Formula & Case & Theory & Remark & Result \\
\hline
SiH(NMe2)3 adsorbed on Si(100)-(2×1), with one NH2 and one H on each dimer, and every NH2 on the same side of the row & coverage 0.85 per nm², intact & r2SCAN+rVV10 & - & distortion energy of the surface on adsorption 0.01 eV; E_def(adsorbate) 0.01 eV; interaction energy of the strained adsorbate and surface in the distortion/interaction analysis -0.66 eV; nonlocal dispersion component of E_ads -0.47 eV \\
[Ni(OH)(H₂O)₅]⁺ cation in water & octahedral, triplet & B3LYP-D4/C-PCM with no outer waters & - & O-H bond distance (most positive H) 0.971 Å; vibrational zero-point energy 353.0 kJ/mol; CN(Ni) 6 \\
V_O + S near the interface of a-SiO₂ on a-InGaZnO₄ (model 2) & 2.3 Å into the amorphous InGaZnO4 from interface 1 & TASK & one site in one model; one charge is only metastable; the glass itself may hold the carrier; the same calculation in HSE06 missed its lab check & ε(+1/0) − E_VBM, a-InGaZnO₄ -0.61 eV \\
near-interface N dangling bond back-bonded to two Si for Si₂N₂O on Si(001) & 4.6 Å into the amorphous Si2N2O from interface 1, total charge 0, reaction: N• + H2 → N-H + H & r2SCAN meta-GGA & one path at one site in one model; not checked against measurements & Ea,rev 0.43 eV \\
a free-standing (011) film of 8 cation layers cut from polar orthorhombic (Pca21) ZrO2 & polar axis c, with 1 × (NH2⁻ added on the positive face and H⁺ added on the negative face) per 38 Å² cell & r2SCAN on r2SCAN+rVV10 geometries & not checked against measurements & surface energy per unit area (mean of both faces, relative to the crystal and free NH3 at 0 K) 1.27 J m⁻²; ΔE vs. bulk m-phase (P21/c) and free NH₃ at 0 K 426.3 meV per cation; energy of the parent bulk crystal relative to the bulk monoclinic (P21/c) phase 50.0 meV per cation \\
MgO in the rock-salt structure with Be occupying 2 of the 16 Mg sites in the cell & one quasi-random cell, (001) film at +2% biaxial strain, space group P1, pseudocubic axes a ≤ b, single domain at 0 K and fixed strain & DFT-LDA & not checked against measurements; r2SCAN+rVV10 misses the rise in permittivity seen in real (Be,Mg)O films & out-of-plane dielectric constant between fields of ±1 MV/cm 8.50; P_ind normal to the film (E = 1 MV/cm) 0.66 μC/cm2; stored energy density at an out-of-plane field of 1 MV/cm 0.33 J/cm³ \\
amorphous phase of InGaZnO₄ (270 K/ps quench) & Ga atom (bonded to 4 O; to 5 O without the defect; 3.42 Å from the defect) at an O vacancy holding two H (charge +2; as one H on metal and a hydroxyl; the missing O was bonded to 1 In, 1 Ga and 2 Zn; nearest metals Ga at 1.8 Å, In at 2.1 Å, Zn at 2.4 Å, Zn at 2.5 Å and In at 3.5 Å) & LAK on r2SCAN geometries & such values missed their lab check; a learned potential made the glass; the sign means little, as η is near 1 & ⁷¹Ga QCC (C_Q) -21.4 MHz \\
polar orthorhombic (Pca21) ZrO2 with Al on 6.25% of the cation sites, Ce on 3.12% of the cation sites and compensating vacancies on 1.56% of the O sites & stress-free, one quasi-random Zr29Al2CeO63 cell, single domain, axis 1 the long one and 3 along the polarization as counted from fluorite & DFT-LDA & not checked against measurements & elastic tensor component C44 77 GPa; elastic tensor component C55 66 GPa; elastic tensor component C66 106 GPa \\
atomic B adlayer on Co(0001) & 0.85 nm² cell & r2SCAN+rVV10//rev-vdW-DF2 & not checked against measurements; at best metastable in rev-vdW-DF2; lies above a mixture of thinner and denser layers in rev-vdW-DF2; its magnetic state may differ from rev-vdW-DF2's; may be far too high, as forms that rebuild the surface were set aside & integral formation energy per adsorbate at 14.1 nm⁻², BH₃(g)/H₂(g) references -1.04 eV \\
Ag in the Mo Σ17 (530)[001] symmetric tilt GB (bcc) & one solute atom per 0.87 nm² & RPBE & only its sign in r2SCAN was checked against measurements & Rice-Wang change in work of separation per solute atom, solute at its most stable site on either fracture surface (negative if embrittling) -1.78 eV \\
amorphous SiO₂ surface model (OH coverage = 4.1 nm⁻²) & band of the antisymmetric Si-O stretch of O bonded to two Si (one mode per cell) at the reacting site after the step O-SiHCl2* + H2O → O-SiHCl(OH)* + HCl (earlier: SiHCl3 binds at O-H and loses Cl as HCl), 1.5 nm² cell & rev-vdW-DF2 & not checked against measurements; one small patch, and a learned potential made the glass; the product may have lower forms & infrared band strength per cell for out-of-plane polarisation 260 km/mol \\
AlCl₃ adsorbed on Pt(111)-(2×2)-O with 0.25 ML O in fcc hollows & coverage 0.94 per nm², intact & vdW-DF2 & - & shortest Al(adsorbate)-O(surface) bond length 1.84 Å \\